Calculated properties

Compound & Space group & System & Method & Remark & Result \\
\hline
cubic HfC & No. 225 & vacancy-mediated W diffusion, substitutional on the Hf site, paired with a Hf vacancy, chemical potentials limited by the elemental phases or spontaneous vacancy formation, competing compounds neglected & RPBE on r2SCAN geometries & the same calculation in r2SCAN missed its lab check; a lower path may be missing; diffusion in real samples may be far faster & Hf-rich activation energy for diffusion via equilibrium vacancies 12.44 eV; C-rich activation energy for diffusion via equilibrium vacancies 11.32 eV \\
monoclinic HfO$_{2}$ & No. 14 & W$_\text{Hf}$–Al$_\text{Hf}$ center, charge -1, spin 1, about C1 symmetry, nucleus: W with 7 O at 2.04 to 2.20 Å, part of the defect and with the most spin & r2SCAN on HSE06 geometries & - & net spin within the atom's Voronoi cell 1.474 electrons \\
ordered Hf$_{0.5}$Zr$_{0.5}$O$_{2}$ & No. 7 & Sr$_\text{Hf}$–C$_\text{O}$ center, polar orthorhombic polymorph, (001) planes occupied alternately by hafnium and zirconium, defect of net charge -2 at the oxygen position 2.12 to 2.24 Å from 2 Hf and 2.15 to 2.26 Å from 2 Zr & r²SCAN & such values missed their lab check, which had only other elements & Zr 3d E$_{B}$(defective) − E$_{B}$(pristine) in the initial-state picture for an atom 2.6 Å from the defect centre -1.24 eV; Zr 3d E$_{B}$(defective) − E$_{B}$(pristine) in the initial-state picture for an atom 2.8 Å from the defect centre -0.61 eV \\
NH$_{2}$- and NH-covered beta-phase Si$_{3}$N$_{4}$(10$\bar{1}$0) (4.5 and 4.5 per nm², respectively) & - & B atom (bonded to 3 Cl, and to N of the surface) of intact adsorbed BCl3, at a coverage of 0.76/nm² & HSE06 ΔSCF on r2SCAN+rVV10 geometries & not checked against measurements & B 1s CLS relative to B coordinated to 3 Cl in an isolated BCl$_{3}$ molecule -2.98 eV \\
reaction Al(N(CH3)2)(CH3O)* → Al(N(CH3)2)* + CH3O* on Al-terminated D023-ZrAl3(110) & - & - & harmonic transition-state theory on optB88-vdW//rev-vdW-DF2 & the same calculation in rev-vdW-DF2 missed its lab check on barriers & log10 k$_{f}$(200 °C) in s⁻¹ 4.9; log10 k$_{f}$(300 °C) in s⁻¹ 6.4; log10 k$_{f}$(400 °C) in s⁻¹ 7.4; log10(k$_{rev}$/s⁻¹) at 300 °C, per site at unit coverages 8.0 \\
zinc-blende GaP & F-43m & Re on Ga's site, in its lowest form at each charge & DD-r2SCAN & not checked against measurements & relaxation volume in charge state 0 -1.5 Å3; slope of the defect formation energy versus biaxial strain in the (001) plane (tensile positive) for charge state 0 10 meV/%; dE_f/dε (uniaxial stress ∥ [110], tensile ε > 0, q = 0) 5 meV/% \\
gas-phase dissociative ionization e⁻ + Co(MeCp)(chd) → Co(chd) + MeCp⁺ + 2 e⁻ & - & chd: 1,3-cyclohexadiene & ωB97M-V//ωB97X-D3(BJ) & not checked against measurements; the double hybrid and the other functionals disagree; a ground state's spin is unsure & thermochemical threshold at 0 K 12.18 eV \\
monoclinic ZrO$_{2}$($\bar{1}$11) hydroxylated to 4.5 bridged OH groups/nm² & - & C atom (in C11H19O2; bonded to 4 C; one of 2 alike) of reacted 2,2,6,6-tetramethyl-3,5-heptanedione (enol) (split into C11H19O2 (on Zr) and H (on O)), at a coverage of 0.56/nm² & r2SCAN on r2SCAN+rVV10 geometries & other products may be lower & atoms-in-molecules (AIM) charge on C in the ground state 0.07 e; Bader charge of C with the core hole (hole charge included) -1.00 e; adsorbate Bader electron gain in the core-hole state (overstates charge transfer) 0.11; spread of initial-state C 1s binding-energy shifts over like sites (maximum minus minimum) 0.09 eV \\
aqueous cleavage of the Si-O bond of SiF3-OAl(OH)3⁻ (a cluster model of a silicate of Al) by acid hydrolysis with H3O⁺ & - & associative attack at 1 molar etchant, with 3 more water molecules included explicitly & LC-ωPBE-D3(BJ)/SMD//B3LYP-D4 & this method missed its lab check; the change with temperature is unreliable; the metal has fewer neighbors than in many solids, so may react far more easily than its film; the metal may hold too few waters; forms with a further bridge, which can be much lower, were left out & log10(k$_{Eyring}$/s⁻¹) per bond at 80 °C with 1 mol/L etchant 5.9; log10(k$_{Eyring}$/s⁻¹) per bond at 160 °C with 1 mol/L etchant 5.4 \\
gaseous CH2SiH3 & - & name: silylmethyl radical & binary-encounter-Bethe (BEB) theory on G0W0 levels//ωB97X-D3(BJ) & not checked against measurements & total EI cross section (10 eV) 0.0314 Å²; total EI cross section (12 eV) 0.191 Å²; total EI cross section (15 eV) 1.10 Å²; total EI cross section (20 eV) 2.98 Å²; total EI cross section (30 eV) 5.55 Å²; total EI cross section (50 eV) 7.26 Å² \\
the reaction 11/3 Ni2Al3(s) + Ni(tmeda)Cl2(g) → 2/3 AlCl3(s) + 25/3 NiAl(s) + 2 AlN(s) + 2 C(s) + 4 CH4(g) & - & tmeda: tetramethylethylenediamine & RPBE//rev-vdW-DF2 & this method missed its lab check, putting depositions too far uphill & reaction energy without zero-point or thermal corrections -9.16 eV; reaction free energy at 200 °C with each gas at 1 bar -11.55 eV; reaction free energy at 300 °C with each gas at 1 bar -11.96 eV; reaction free energy at 400 °C with each gas at 1 bar -12.36 eV \\
Ga-doped zinc-blende ZnO (8.33% of cation sites) with 4.17% compensating cation vacancies & - & cell and ions relaxed to zero stress, single Zn$_{42}$Ga$_{4}$O$_{48}$ SQS cell & DFT-LDA & - & unit-cell parameter a 4.488 Å \\
the reaction SiH3N(CH3)2* → SiH2N(CH3)2* + H* on Si-terminated PtSi(011) (axes b < a < c) precovered with 3.8 CH2CHCH2 per nm² & - & 1.58 nm² cell & r2SCAN+rVV10//rev-vdW-DF2 & the same calculation in rev-vdW-DF2 missed its lab check on clean surfaces' barriers & forward activation barrier from the adsorbed reactant 0.28 eV \\
initially bare 4H-SiC(11-20), after adsorbing 22.4 F per nm² & - & reaction HF(g) → F(surface) + 1/2 H2(g), 1.07 nm² cell & rev-vdW-DF2//r2SCAN+rVV10 & r2SCAN+rVV10 missed its lab check on metals; a rebuilt layer, which a real surface needn't reach & integral reaction energy at this coverage, averaged from zero coverage -1.27 eV \\
amorphous 1:2:1 indium-gallium-zinc oxide & - & Zn atom (bonded to 3 O and 1 H; to 4 O without the defect; 2.21 Å from the defect) at interstitial H (charge -1; as H on metal; nearest metals Ga at 1.6 Å, Zn at 2.2 Å, Zn at 2.6 Å, Ga at 3.1 Å and Ga at 3.2 Å) & HSE06 on r2SCAN geometries & such values missed their lab check; a learned potential made the glass; usually not the lowest form at this charge; includes a lasting rearrangement of the glass & ⁶⁷Zn quadrupolar coupling constant C_Q 38.4 MHz \\
an extra Ni atom in amorphous Si3N4 & - & charge +1, mean over cells & r²SCAN & a learned potential made the glass & strain energy of the glass at the transition state of migration 2.06 eV \\
H transfer from adsorbed CH$_{3}$CH$_{2}$OH to the surface, leaving adsorbed CH$_{3}$CHOH, on Ru(0001) already bearing 1.9 MeCp ligands per square nanometer & - & A = 1.59 nm² & harmonic transition-state theory on optB88-vdW//rev-vdW-DF2 & the same calculation in rev-vdW-DF2 missed its lab check on clean surfaces' barriers & log10 k$_{f}$(200 °C) in s⁻¹ 4.1; log10 k$_{f}$(300 °C) in s⁻¹ 5.6; log10 k$_{f}$(400 °C) in s⁻¹ 6.8; log10(k$_{rev}$/s⁻¹) at 300 °C, per site at unit coverages 4.7 \\
a-InZnO (In:Zn = 5:1) & - & O atom (neighbours In at 2.14 Å (which has 5 O), In at 2.15 Å (3 O), Zn at 2.19 Å (5 O), In at 2.34 Å (6 O); 3.02 Å from the defect) at an O vacancy holding one H (charge 0; as H on metal; the missing O was bonded to 4 In; nearest metals In at 1.8 Å, In at 2.4 Å, In at 2.7 Å, In at 2.7 Å and Zn at 3.4 Å) & HSE06 on r2SCAN geometries & not checked against measurements; a learned potential made the glass; it may ionize in a larger cell; this form is never the stable one in HSE06 & ¹⁷O Fermi contact term -35.3 MHz; smallest-magnitude principal value of the ¹⁷O hyperfine tensor -26.7 MHz; oxygen-17 principal hyperfine parameter A of intermediate magnitude -27.0 MHz; ¹⁷O hyperfine coupling A$_{zz}$ (largest-magnitude principal value) -52.3 MHz \\
tetragonal GeO$_{2}$ & - & Cd$_\text{Ge}$ center, charge 0, spin 1, about D2h symmetry, nucleus: Ge with 6 O at 1.84 to 1.91 Å, 3.48 Å from the atom with the most spin, mean of 4 alike & HSE & the isotropic part lacks core polarization & germanium-73 hyperfine tensor eigenvalue closest to zero 2.98 MHz; principal HFCC A(⁷³Ge), intermediate in magnitude 3.42 MHz; ⁷³Ge principal hyperfine coupling constant (largest in magnitude) 3.48 MHz \\
zinc-blende GaSb & F-43m & Cd on Ga's site & HSE & an unsure finite-size correction; spin-orbit coupling matters here, and is left out; may be too deep; not checked against measurements & (0/-) CTL above the VBM 0.11 eV; (0/-) CTL below the CBM 0.77 eV \\
product complex for the gas-phase ligand-exchange reaction IrH$_{3}$F$_{3}$ + AlH$_{3}$ → IrH$_{4}$F$_{2}$ + AlH$_{2}$F & - & 2S + 1 = 4 & ωB97M-V//ωB97X-D3(BJ) & not checked against measurements; a species has a lower, rearranged form; strong spin-orbit coupling is left out; a species is a high-lying quartet, not what would really form & ΔH(298 K) relative to separated reactants -457.1 kJ mol⁻¹ \\
near-interface oxygen vacancy in a-La$_{2}$O$_{3}$/a-HfO$_{2}$ & - & 2.3 Å into the amorphous La$_{2}$O$_{3}$ from interface 1, site bonded to 4 La, E$_{F}$ at the VBM of amorphous La$_{2}$O$_{3}$, vs. O$_{2}$ molecules & r²SCAN & one site in one model; a lower electronic state wasn't relaxed; not checked against measurements & formation energy, charge state 0 6.13 eV \\
hydroxylated α-Al2O3(0001), with 15.3 bridging OH per nm² & - & reaction O-H* + (O)2GaMe* → (O)3Ga* + CH4 (later ligand exchange; following O-H* + GaMe3 → O-GaMe2* + CH4 and then O-H* + O-GaMe2* → (O)2GaMe* + CH4; the grafted Ga is bonded to two O and one OH of the surface), 1.37 nm² cell & rev-vdW-DF2//r2SCAN+rVV10 & not checked against measurements & reaction energy ΔE with the products at infinite separation 0.49 eV; ΔE$_{r}$ to the adsorbed state, before desorption 0.34 eV; E$_{des}$ of the gas-phase product 0.15 eV \\
decomposition of surface-bound N$_{2}$H$_{4}$ to surface-bound NH$_{2}$NH and hydrogen adatom on Pt(111) & - & - & optB88-vdW//rev-vdW-DF2 & not checked against measurements & reaction energy for separately adsorbed reactants and products 0.11 eV \\